Ca3MgO4 [Pm-3m, #221] | DFT-PBEsol (remark: doubtful: the cell and its end members may not have kept one structure) | enthalpy of mixing ΔH_mix from the Fm-3m end members CaO and MgO: 96.01 meV per atom